Calculated properties

V<sub>O</sub> (q = 0) in magnesium chromite (I4<sub>1</sub>/amd, No. 141) (28-atom cell) was studied in DFT-r2SCAN, where its total spin magnetic moment of the cell equals 0.000 μB and its maximum site-projected spin moment equals 3.034 μB.

A thin (101)-oriented layer of Ba122 (about 8 Å thick, with P for the outermost As) was studied in DFT-PBE (remark: doubtful: the cells may be in different spin or electronic states, so their differences needn't come from the stated change), where its mean NN distance equals 2.454 angstrom, its height difference Δz between the highest and lowest atoms equals 6.101 angstrom and its nearest-neighbor distance between a substituted site and the rest of the film equals 2.213 angstrom.

Within DFT-PBEsol, the (100) face of In<sub>2</sub>GaP<sub>2</sub>As (Imm2, No. 44) (8.2 Å film) is found to have a calculated lowest direct band-gap energy E<sub>dir</sub> of 1.185 eV.

Within DFT-PBEsol, the (100) face of α-diniobium carbide (Pnma, No. 62) (10.9 Å film) is found to have a WF of 3.37 eV.

The (10-10) face of ZrTi<sub>2</sub>N<sub>3</sub> (P-3m1, No. 164) (5.3 Å film) was studied in DFT-r2SCAN, where its surface energy σ equals 2.74 J m-2.

The (10-11) surface of RhCo (R-3m) (4.5 Å film) was studied in DFT-r2SCAN, where its net magnetization equals 1.46 Bohr magnetons per atom.

Within RPBE, the (0001) surface of Zr2Ta3 (R-3m) (9.8 Å film) is found to have a WF of 2.91 eV.

Within DFT-PBEsol, C<sub>N</sub> in In<sub>2</sub>NAs (R3m, No. 160) (under -2% of biaxial strain in the (0001) plane (on the ordered crystal's own axes), 1 in 7) is found to have a mean density of states in a window of roughly ±0.4 eV centred on E<sub>F</sub> of 0.190 states/eV per atom.

A 2D form of Sn<sub>2</sub>SSe (Amm2, No. 38) (1 layer) was studied in rev-vdW-DF2, where its reciprocal of the direction-averaged inverse hole effective mass equals 0.135 m_e.

Within PET-MAD-S 1.6 (machine-learned potential), Bi<sub>Ta</sub> (next to 6 Te) in TaSeTe (P-6m2, No. 187) (1 in 8) (remark: doubtful: it includes the strain energy of another functional's geometry) is found to have a ΔE<sub>sub</sub> of 2.27 eV.

The (100) face of orthorhombic copper germanium selenide (8.0 Å film) was studied in DFT-PBE (remark: doubtful: it includes the strain energy of another functional's geometry), where its surface energy σ equals 0.23 J m-2.

V<sub>Cu</sub> (q = 0) in Cu<sub>2</sub>NF (P-4m2, No. 115) (32-atom cell, from the pure elements) was studied in DFT (LDA) (remark: doubtful: it includes the strain energy of another functional's geometry), where its defect formation enthalpy ΔH<sub>f</sub> equals 1.63 eV.

Within DFT-PBEsol, the (11-20) face of TaNbCN (R3m, No. 160) (7.8 Å film) is found to have a surface energy σ of 3.03 J m-2.

Within DFT-PBE, the (001) face of K2NiF4-type Sr<sub>2</sub>CrO<sub>4</sub> (18.8 Å film) is found to have a mean density of states in a window of roughly ±0.2 eV centred on E<sub>F</sub> of 0.384 states/eV per atom, a spin polarization near the Fermi level of 96.88 % and a maximum site-projected spin moment of 1.728 μB.

V<sub>Ge</sub> (q = 0) (site 1 of 2) in GeSiO<sub>4</sub> (Cc, No. 9) (24-atom cell) was studied in HSE06@PBE, where its calculated widest DOS gap near the Fermi level E<sub>F</sub> equals 2.501 eV, its calculated HOMO-LUMO gap equals 1.243 eV, its total spin magnetic moment of the cell equals 3.999 μB and its maximum site-projected spin moment equals 0.568 μB.

Cs<sub>Rb</sub> (q = 0) in CsRb<sub>3</sub>H<sub>4</sub> (Pm-3m, No. 221) (32-atom cell) was studied in PBE+D4, where its calculated widest DOS gap near the Fermi level E<sub>F</sub> equals 2.310 eV and its calculated HOMO-LUMO gap equals 2.310 eV.

Within PBE+D3(BJ), the (010) face of InGaS<sub>3</sub> (Cm, No. 8) (3.8 Å film) (remark: doubtful: it includes the strain energy of another functional's geometry) is found to have a surface energy σ of 0.49 J m-2.

Within PBE+D3(BJ), a 2D form of Sb<sub>2</sub>SeTe<sub>2</sub> (Pm, No. 6) (1 layer) is found to have a mean NN distance of 2.930 angstrom, a height difference Δz between the highest and lowest atoms of 7.340 angstrom, a unit-cell parameter a of 4.161 angstrom and a lattice constant b of 7.202 angstrom.

Within PET-OMAD-S (machine-learned potential), Al<sub>5</sub>In<sub>3</sub>P<sub>3</sub>As<sub>2</sub>Sb<sub>3</sub> (Pm, No. 6) is found to have a G<sub>Hill</sub> of 27.99 GPa, a Hill Young's modulus E<sub>H</sub> of 72.46 GPa, a highest zone-center phonon frequency of the computed cell of 413.4 1/cm, a mixing energy relative to In<sub>8</sub>P<sub>3</sub>As<sub>2</sub>Sb<sub>3</sub> and Al<sub>8</sub>P<sub>3</sub>As<sub>2</sub>Sb<sub>3</sub> in the Pm structure of 12.58 meV atom⁻¹, a VRH Poisson's ratio of 0.294 and a hardness (Vickers, empirical estimate) of 4.227 GPa.

Within PET-OMAD-S+D3(BJ) (machine-learned potential), a neutral Zn vacancy (next to 1 S and 3 Se) in Zn2SSe (P3m1) (36-atom cell, from the pure elements) is found to have a defect formation enthalpy ΔH<sub>f</sub> of 3.21 eV.

A 2D form of 1T-hafnium disulfide (P-3m1, No. 164) (2 layers) was studied in DFT (LDA), where its ionisation energy equals 6.50 eV.

The (110) face of zinc-blende mercury selenide (8.8 Å film) was studied in DFT-PBEsol, where its mean NN distance equals 2.593 angstrom, its z<sub>max</sub> − z<sub>min</sub> of the slab's atomic positions equals 6.952 angstrom and its min. internuclear distance equals 2.591 angstrom.

Within DFT-PBEsol, the (110) face of Li<sub>4</sub>BaP<sub>2</sub> (I4<sub>1</sub>/amd, No. 141) (6.6 Å film) is found to have a surface energy σ of 0.65 J m-2.

Ag<sub>Zn</sub> in stannite CuZn<sub>2</sub>GaS<sub>4</sub> (1 in 8) was studied in r²SCAN+rVV10, where its ΔE<sub>sub</sub> equals 2.16 eV.

Within DFT-PBEsol, the (100) face of molybdenum diarsenide (C2/m, No. 12) (3.9 Å film) is found to have a mean density of states in a window of roughly ±0.2 eV centred on E<sub>F</sub> of 0.679 states/eV per atom.

Within DFT (LDA), YGaInN3 (Cm) is found to have a mean In–neighbor distance (4 nearest neighbors) of 2.118 angstrom.

The (10-10) surface of TaN (P-62m) (6.0 Å film) was studied in MACE-MPA-0 (machine-learned potential), where its surface energy σ equals 2.62 J m-2.

The (11-20) surface of ScTlSe2 (R-3m) (7.8 Å film) was studied in DFT-PBEsol, where its ionisation energy equals 4.80 eV.

Within DFT-PBEsol, a neutral S-on-Se antisite in Mn2SSe (R-3m) (28-atom cell) is found to have an avg. 1NN radial relaxation around the defect (+ outward, − inward) of -0.116 angstrom and a largest displacement magnitude among host-lattice atoms of 0.123 angstrom.

CsNaK<sub>2</sub>Cl<sub>4</sub> (Amm2, No. 38) was studied in DFT-PBEsol, where its average electron effective mass equals 0.45 m_e.

Within DFT-PBE, a neutral Ta-on-W antisite in TaW2 (Fmmm) (36-atom cell) is found to have a mean density of states in a window of roughly ±0.4 eV centred on E<sub>F</sub> of 0.527 states/eV per atom.

Bi<sub>2</sub>SeSI<sub>2</sub> (Pmc2<sub>1</sub>, No. 26) was studied in DFT-PBEsol, where its average electron effective mass equals 0.29 m_e.